an independent-particle absorption spectrum (r2SCAN, shifted to HSE06's gap) run on orthorhombic CdScInO₄ in Pnma finished: refractive index n at 589 nm (below the direct band gap) = 2.15, calculated blueshift of the optical absorption onset from the electronic band gap = 0.59 eV, refractive-index anisotropy at 589 nm = 0.085, RI at 589 nm = 2.15
vdW-DF-cx run on rhombohedral GeSbTe₃ in R3m finished: formation energy per atom = -0.1 eV/atom
r2SCAN's bands fitted to HSE06's (with spin-orbit coupling) run on Pb2HfSe4 in Pbam, temperature: 900, bands: hse06, carriers: electrons, doping: 19 finished: E_g used (HSE06+SOC) = 1.31 eV
r2SCAN+rVV10 run on trigonal Rb₁₂Ag₃O₅ in P321 finished: formation energy per atom = -0.8 eV/atom
DFT (r2SCAN) run on orthorhombic SrZn₂O₃ in Imm2 finished: atomic volume = 13 A^3/atom
hybrid DFT (HSE06) run on triclinic BaLaNb₂O₃N₃ in P1 finished: formation energy per atom = -2.1 eV/atom
DFT (r2SCAN) run on rhombohedral Sm₆CrO₁₂ in R3̄, (314̄2) surface plane, without spin polarization (remark: may be polar) finished: surface energy = 0.8 J/m²
r2SCAN+rVV10 run on rhombohedral Sn₂Sb in R3̄m finished: mass per unit volume = 5.90 g/cc, E_compound − E_competing phases = 30 meV atom⁻¹, cohesive energy (E_coh) = 3.22 eV/atom, DOS at E_F = 0.09 per eV per atom
DFT (r2SCAN) run on Sn3W2O9 in P21/c, (11-1) surface finished: surface energy = 0.3 J/m²
r2SCAN+rVV10 run on tetragonal InSbS₄ in I4̄ finished: formation energy per atom = -0.3 eV/atom
r2SCAN+rVV10 run on orthorhombic CsAgSe in Cmcm finished: formation energy per atom = -0.8 eV/atom
r2SCAN+rVV10 run on orthorhombic ordered GaSb₀.₅As₀.₅ in Pmn2₁ finished: calculated direct gap E_g^dir = 0.41 eV; vs measured: GaSb0.5As0.5 (alloy, F-43m): band gap = 0.81 eV
r2SCAN+rVV10 run on Hg2BeTe3 in Cc finished: calculated E_gap = 0.7 eV
DFT (r2SCAN) run on fluorite-type YbF₂ finished: formation energy per atom = -4.0 eV/atom; vs measured: formation enthalpy = -1184 kJ/mol (298 K)
DD-r2SCANH with spin-orbit coupling run on InGeP in Pmn21 finished: calculated E_gap = 1.0 eV
DFT (r2SCAN) run on tetragonal SrIr₂Sb₂ in P4/nmm, (100) surface plane finished: vacuum work function = 3.8 eV
DFT (r2SCAN) run on trigonal PbSn₂O₆ in P321 finished: mass per unit volume = 7.93 g/cc, E_compound − E_competing phases = 35 meV atom⁻¹, cohesive energy (E_coh) = 4.46 eV/atom
r2SCAN0 run on NaHoF4 in I41/a finished: mass per unit volume = 5.78 g/cc, E_compound − E_competing phases = 22 meV atom⁻¹
hybrid DFT (HSE06) run on orthorhombic ThSnNSeI in Pmmn finished: calculated direct gap E_g^dir = 1.32 eV, mass per unit volume = 6.55 g/cc, E_compound − E_competing phases = 32 meV atom⁻¹
r2SCAN+rVV10 run on Na2PdH6 in Fm-3m finished: formation energy per atom = -0.2 eV/atom
r2SCAN+rVV10 run on monoclinic K₂CuHgSiAs₃ in Pm, (010) surface plane finished: surface energy = 0.3 J/m²
DFT (r2SCAN) run on trigonal Be₃AlTi₄N₇ in P3m1, (011̄3) surface plane finished: surface energy = 1.7 J/m²
DFT (r2SCAN) run on Ba2Ag17 in R-3m finished: optical transmission window width above the lowest-energy plasmon = 0.00 eV, width of the spectral range with hyperbolic behavior = 0.00 eV, C* = 4, L* colour parameter = 92, a* = 0.00, yellowness (b*) = 4
DFT (r2SCAN) run on orthorhombic Co₂NiB in Pnma, (001) surface plane finished: surface energy = 2.7 J/m²
DFT (r2SCAN) run on NiCu3Be4 in I4/mmm finished: formation energy per atom = -0.2 eV/atom
r2SCAN+rVV10 run on rhombohedral K₉Na₃CdBe₅F₂₄ in R3 finished: mass per unit volume = 2.91 g/cc, cohesive energy (E_coh) = 4.49 eV/atom
r2SCAN+rVV10 run on BaLaSn2O6 in R32 finished: minimum principal-axis plasma energy ħω_p,min = 3.38 eV, middle principal plasma frequency normalised by the highest = 1, flat-surface solar absorptance = 66 %, T_vis (daylight, 10 nm thick film) = 95 %, LSPR quality factor −ε′/ε″ (λ = 633 nm) = 0.00, power reflection coefficient at 633 nm = 2 %
DFT (r2SCAN) run on NaBa4Ge2ON5 in P-1 finished: bulk modulus B_0 = 68 GPa
r2SCAN+U run on VO in Pmmn finished: mass per unit volume = 5.55 g/cc; vs measured: VO (cubic, defect NaCl type, Fm-3m): density = 5.76 g/cm³
DFT (r2SCAN) run on Hf5ReOs4 in R-3m finished: line resistivity at 8 nm linewidth and 300 K (square cross-section, r2SCAN) = 25.3 micro-ohm cm
DFT (r2SCAN) run on V3MoN4 in Fmm2 finished: ρ(300 K) = 11 micro-ohm cm
DFT (r2SCAN) run on cubic Be₃WN₄ in P4̄3m, (100) surface plane finished: surface energy = 2.4 J/m²